1. amorphous phase of InGaZnO4 (3 K/ps quench), Zn atom (bonded to 4 O; 2.65 Å from the defect) at interstitial H (charge +1; as a hydroxyl; nearest metals Ga at 2.4 Å, In at 2.6 Å, Zn at 2.7 Å, Zn at 2.7 Å and Ga at 2.9 Å): DFT-r2SCAN (remark: not checked against measurements; a learned potential made the glass; without the cell's charged background, about 0.2 eV higher per unit of positive charge; with the core hole its sign may differ) initial-state zinc 1s core-electron binding energy minus its mean value in the film without defects -0.42 eV, initial-state Zn 1s core-level shift (CLS) from the same atom's binding energy in the pristine structure -0.11 eV